DFT results

Formula, Symmetry, Case, Theory, Remark, Result
unmodified (-111) face of monoclinic-phase HfO2, -, "etch step PF3(g) → F (on 1 Hf) + PF2 (on 2 Hf and 1 O) (PF3 breaking its P-F bond), 1.31 nm² cell", ωB97M-V//r²SCAN+rVV10, not checked against measurements, reaction energy from the separated reactants to the product -1.45 eV
Ni3Sb, Pmmn, "(011) top surface, current in that plane and perpendicular to [100], single crystal with fully diffuse surfaces, with the a axis shorter than b", r²SCAN + a Boltzmann size-effect model, not checked against measurements; its bulk resistivity comes from a calculation that missed its lab check, electrical resistivity at T = 295 K for a square cross-section interconnect line with 5 nm width 32.2 uOhm cm; electrical resistivity at T = 295 K for a square cross-section interconnect line with 10 nm width 22.9 uOhm cm; electrical resistivity at T = 295 K for a square cross-section interconnect line with 20 nm width 18.1 uOhm cm
Ru(acac)3 adsorbed on β-Si3N4(0001) with 6.0 F and 6.0 NH per nm², -, "coverage 0.67 per nm², intact", RPBE-D3//r²SCAN+rVV10, not checked against measurements, "E_slab+ads − E_slab − E_ads,free -0.62 eV"
"aqueous conversion of [Hf(C2H3O2)2(OH)2(H2O)2] (pentagonal bipyramidal, singlet, ligand bound by 3 carboxyl O) to [Hf(C2H3O2)2(OH)2(H2O)2] (octahedral, singlet, ligand bound by 2 carboxyl O)", -, "ligand, in any protonation state: acetate", LC-ωPBE-D3(BJ)/SMD//B3LYP-D4 with no outer waters, not checked against measurements, ΔG⦵ at 25 °C -4.7 kJ mol⁻¹
"1,3-cyclohexadiene adsorbed on hydroxylated α-Al2O3(0001), with 15.3 bridging OH per nm²", -, "coverage 0.73 per nm², intact", ωB97M-V//r²SCAN+rVV10, not checked against measurements, "E_slab+ads − E_slab − E_ads,free -0.63 eV"
amorphous TiO2 with 4.1 OH per nm², -, "reaction O-H* + MoCl5 → O-MoCl4* + HCl at a full inhibitor layer of acetylacetone (enol) (bound by Hacac + OH* → C5H7O2* + H2O; 2.0 per nm²), 1.46 nm² cell", optB88-vdW//r²SCAN+rVV10, not checked against measurements; one patch of a glass that a learned potential made, "ΔE_TS (vs. separated reactants) -0.69 eV; activation barrier relative to the adsorbed state 0.41 eV; ΔE_TS, inhibited minus uninhibited surface, each at its best site 0.21 eV; reaction energy to the adsorbed products, relative to the separated reactants -1.47 eV; E(separated products) − E(separated reactants) -1.15 eV"
biaxially strained (−1.5%) clean Si(001)-(2×1), -, "reaction SiH4(g) → SiH3* + H* (dissociative adsorption) at the two atoms of one dimer (bare Si and bare Si), 2.29 nm² cell", transition-state theory on HSE06-D3(BJ)//r²SCAN+rVV10, r2SCAN+rVV10 missed its lab check on barriers, "log10(rate/s⁻¹) per free site from the gas at 1 Torr, 400 °C 4.0; log10(rate/s⁻¹) per free site from the gas at 1 Torr, 600 °C 3.8; log10(rate/s⁻¹) per free site from the gas at 1 Torr, 800 °C 3.7; log10(rate/s⁻¹) per free site from the gas at 1 Torr, 1000 °C 3.7; log₁₀ of the first-order rate constant for reaction from the adsorbed state, in s⁻¹, at 400 °C 9.8; log₁₀ of the first-order rate constant for reaction from the adsorbed state, in s⁻¹, at 600 °C 10.3"
the reaction AlH(CH3)2Cl* → Al(CH3)2Cl* + H* on Al-terminated Al3Ta(110), -, -, RPBE//rev-vdW-DF2, this method puts whole depositions too far uphill, ΔE of reaction with adsorbates at infinite separation 0.31 eV
surface reaction AlHCl2_ads → AlHCl_ads + Cl_ads on single-crystal W(110), -, -, rev-vdW-DF2, this method puts whole depositions too far uphill, ΔE of reaction with adsorbates at infinite separation -0.35 eV
Al, Fm-3m, "under a constant hydrostatic pressure of 4 GPa, in tension along [111], other stresses relaxed, stress and strain counted from the hydrostatic state", RPBE, not checked against measurements; in r2SCAN an instability sets in before the peak, ideal tensile strength (first maximum of the true stress) 14.1 GPa; engineering tensile strain at peak stress 32.5 %
gaseous SF5Br, -, name: bromopentafluorosulfur, ωB97M-V//ωB97X-D3(BJ), not checked against measurements, vertical ionization energy 11.59 eV; VEA 1.28 eV; electron affinity (adiabatic) 2.95 eV; vertical electron detachment energy of the anion 4.40 eV
gaseous InClBr, -, name: bromochloroindium, binary-encounter-Bethe (BEB) theory on Hartree-Fock orbitals with an ωB97M-V threshold, not checked against measurements, maximum total electron ionization cross section σ_max 10.9 Å²; incident electron energy at maximum ionization cross section 67 eV
TiC, Fm-3m, "Cu on Ti's site, rich limits set by the pure elements or spontaneous vacancies, ignoring other compounds", DFT (r2SCAN), not checked against measurements, "E_sol(Cu), Ti-rich, μ_Cu = E_bulk(Cu) 5.31 eV; E_sol(Cu), C-rich, μ_Cu = E_bulk(Cu) 4.51 eV"
Si-terminated TiSi(210) slab with TiI3 adsorbed (bulk axes b < c < a), -, -, rev-vdW-DF2, this method missed its lab check, chemisorption or physisorption energy (negative if bound) -3.79 eV; formation energy E_f with respect to solid titanium and gaseous HI and H2 -6.18 eV
ruthenium, P6_3/mmc, "adsorbed F* on the (0001) facet, unreconstructed, with the B step (close-packed, with a triangular microfacet), on the vicinal (01-19) surface with terraces 10.5 Å wide on average, between A and B steps in turn, one F per 8.1 Å of step, with F at the step, bonded to 2 Ru of the step's edge", DFT-PBEsol, not checked against measurements, relative energy ΔE with respect to the most favorable terrace site -0.43 eV
the reaction CHNH2* → NH2* + CH* on Si-terminated hexagonal MoSi2(10-11), -, -, optB88-vdW//rev-vdW-DF2, the same calculation in rev-vdW-DF2 missed its lab check, transition-state energy relative to the adsorbed reactant 0.63 eV